Calculated properties

HSE gives the (100) surface of KNaGdTaO5 (P4/nmm) (8.5 Å film) a calculated band gap of 4.03 eV.

Hartree-Fock predicts that tetragonal silver indium ditelluride (I-42d) has a calculated widest gap near the Fermi level of 6.604 eV and a calculated gap between filled and empty levels of 6.604 eV. In experiments on it, the band gap is 0.96 eV (chalcopyrite).

GGA-PBEsol predicts that tetragonal ZnNi3 (I4/mmm) has a density of states within about 0.4 eV of the Fermi level of 1.145 states/eV per atom, a spin polarisation near the Fermi level of -31.00 % and a largest spin moment on one atom of 0.361 μB.

HSE gives La substituting for Y in CaYPd5Si2 (P4/mmm) (1 in 4) a density of states within about 0.4 eV of the Fermi level of 0.388 states/eV per atom.

HSE predicts that monoclinic In2B2As3Sb (Cm) (remark: doubtful: it includes the strain energy of another functional's geometry) has a formation energy of 0.13 eV per atom.

r2SCAN+rVV10 predicts that the orthorhombic ZnBeSe2 (010) surface (Pmn2_1) (7.6 Å slab) has an ionization energy of 5.93 eV.

SevenNet-l3i5 (machine-learned potential) predicts that the orthorhombic trilead tetraoxide (100) surface (Pbam) (10.2 Å slab) has a surface energy of 0.23 J/m².

WC predicts that the cubic InRu2Ta (110) surface (Fm-3m) (4.5 Å slab) (remark: doubtful: it includes the strain energy of another functional's geometry) has a surface energy of 2.19 J/m².

rVV10 gives a sheet of Sb2S3 (P-1) (1 layer) a calculated smallest direct gap of 2.158 eV. When bulk Sb2S3 (Pnma) is measured, the smallest direct gap is 1.72 eV (single crystal, optical absorption).

HSE06+D3(BJ) gives a neutral oxygen vacancy (site 1 of 3) in orthorhombic BiNO4 (Aem2) (periodic cell with 48 atoms) a calculated widest gap near the Fermi level of 2.341 eV and a calculated gap between filled and empty levels of 2.341 eV.

HSE gives a neutral strontium vacancy in tetragonal Ga3Ag5Sr2 (P-4m2) (30-atom cell, μ_i = μ_i(pure element)) (remark: doubtful: it includes the strain energy of another functional's geometry) a formation energy of 3.00 eV.

GGA-PBEsol predicts that Rb4PtAsP (C2/m) has a formation energy of -0.33 eV per atom.

GGA-PBEsol predicts that a substitutional fluorine impurity at the oxygen site (4-fold site) in orthorhombic Cu3FeO6 (Cmmm) (1-in-18 replacement) (remark: not the ground state) has a density of states within about 0.4 eV of the Fermi level of 0.609 states/eV per atom, a spin polarisation near the Fermi level of 5.19 %, a net spin moment of the cell of 9.47 μB and a largest spin moment on one atom of 2.912 μB.

r²SCAN gives monoclinic Pt3Co8 (C2/m) a volume of 12.2 Å³ per atom.

GGA-PBEsol gives the MnP-type zirconium monotelluride (110) surface (8.3 Å slab) a surface energy of 1.30 J/m².

PET-OMat-S (machine-learned potential) gives a substitutional tin impurity at the phosphorus site (site 3 of 3) in monoclinic AlIn5P6 (C2) (1-in-18 replacement) a substitution energy of 1.74 eV.

HSEsol predicts that the (11-20) surface of GaB2P2Sb (P3m1) (9.0 Å film) has an electron affinity of 4.36 eV.

HSE gives the rhombohedral AcCsSSe (11-20) surface (R3m) (6.7 Å slab) a surface energy of 0.56 J/m².

GGA-PBEsol predicts that quartz-type germanium(IV) oxide has a calculated widest gap near the Fermi level of 3.359 eV and a calculated gap between filled and empty levels of 3.359 eV. Experimentally, GeO2 (P3121) has a band gap of 6.6 eV (hexagonal, quartz type).

r2SCAN+D3(BJ) gives a neutral gallium vacancy (site 1 of 8) in triclinic Ga8Se3S5 (P1) (periodic cell with 32 atoms) a calculated widest gap near the Fermi level of 1.058 eV and a calculated gap between filled and empty levels of 0.000 eV.

PET-MAD-S 1.6 (machine-learned potential) gives a neutral titanium vacancy (site 3 of 4) in triclinic Ti3Se5 (P-1) (32-atom supercell, Ti-rich conditions) a formation energy of 3.45 eV.

DFT-LDA predicts that the cubic MnTlCs2Cl6 (110) surface (Fm-3m) (7.5 Å slab) has a magnetic moment of 0.40 μB per atom.

BEEF-vdW gives a substitutional scandium impurity at the gallium site in L12 GaFe3 (1-in-8 replacement) a density of states within about 0.4 eV of the Fermi level of 0.659 states/eV per atom, a spin polarisation near the Fermi level of -54.25 %, a net spin moment of the cell of 55.65 μB and a largest spin moment on one atom of 2.394 μB.

GGA-PBEsol predicts that the hexagonal AuYSi (11-20) surface (P-6m2) (6.4 Å slab) has a work function of 4.22 eV.

HSE predicts that Cd substituting for Tl (next to 3 F and 3 O) in Tl3TeO3F3 (R3) (1 in 9) has a calculated gap between filled and empty levels of 1.428 eV, a net spin moment of the cell of 1 μB and a largest spin moment on one atom of 0.311 μB.

r2SCAN+SOC gives a neutral La vacancy in La2Rh4AgSb3 (P-4m2) (30-atom cell, from the pure elements) (remark: doubtful: it includes the strain energy of another functional's geometry) a formation energy of 4.53 eV.

PET-OMAD-S (machine-learned potential) predicts that a neutral Si-on-Zn antisite (4-fold site) in Ca2Zn6Si3 (P31m) (33-atom cell, from the pure elements) has a formation energy of 0.33 eV.

DFT-LDA gives a substitutional nitrogen impurity at the carbon site in orthorhombic SnSi3CGe3 (Pmm2) (1-in-4 replacement) (remark: doubtful: it includes the strain energy of another functional's geometry) a substitution energy of -2.26 eV.

r²SCAN predicts that orthorhombic Sc4Sb3S (Cmmm) has a lattice constant a of 8.128 Å, a lattice constant b of 11.45 Å, a lattice constant c of 4.042 Å, a density of 5.094 g/cm³, a mean distance to the nearest neighbour of 2.819 Å and a mean distance from Sb to its 6 nearest neighbours of 2.894 Å.

GGA-PBEsol gives a neutral vanadium vacancy (next to 13 V and 1 Zn) in tetragonal ZnV8 (I4/mmm) (periodic cell with 27 atoms) a density of states within about 0.4 eV of the Fermi level of 1.255 states/eV per atom.

HSE gives a substitutional antimony impurity at the iron site in cubic perovskite strontium ferrate(IV) (1-in-7 replacement) a density of states within about 0.4 eV of the Fermi level of 0.068 states/eV per atom, a spin polarisation near the Fermi level of 99.76 %, a net spin moment of the cell of 25 μB and a largest spin moment on one atom of 3.722 μB.

r²SCAN gives the monoclinic Ni8PtCo4 (100) surface (C2/m) (7.8 Å slab) a mean distance to the nearest neighbour of 2.408 Å, a distance between the film's outermost nuclei of 7.249 Å and a shortest distance between two atoms of 2.341 Å.